ScSbTe3, sheet / HSE06 / electron affinity (EA): 4.7 eV
BiOI, free-standing 2D crystal, uniaxial strain εxx = +3%, x ∥ shortest lattice vector / RPBE / electron affinity (EA): 4.5 eV
Ga2In4Se5S, free-standing 2D crystal, in-plane εxx = εyy = -1.5% / PBE0@PBE (remark: doubtful) / electron affinity (EA): 3.4 eV
SnZrS2Se2, free-standing 2D crystal, in-plane εxx = εyy = +1% / r2SCAN / electron affinity (EA): 6.2 eV
Hf2Zr3S10, sheet, +2.4% biaxial strain in its plane / PBE / electron affinity (EA): 5.1 eV
PbO, free-standing 2D crystal, fixed SnO cell / PBE / electron affinity (EA): 1.9 eV
Bi3SbTe6, free-standing 2D crystal, in-plane εxx = εyy = +0.8% / LDA / electron affinity (EA): 4.9 eV
SnZnCl6, free-standing 2D crystal, fixed ZnGeCl6 cell / PBEsol / electron affinity (EA): 4.6 eV
VSeTe, free-standing 2D crystal / PBE / electron affinity (EA): 5.0 eV
BiSb3Se3Te3, free-standing 2D crystal, in-plane εxx = εyy = +2.4% / PBE (remark: doubtful) / electron affinity (EA): 4.7 eV
In2SbBr, free-standing 2D crystal, fixed In2SbCl cell / HSE06 / electron affinity (EA): 3.2 eV
Sb8Se6Te5S, free-standing 2D crystal, in-plane εxx = εyy = +1% / HSE06@PBE (remark: doubtful) / electron affinity (EA): 3.9 eV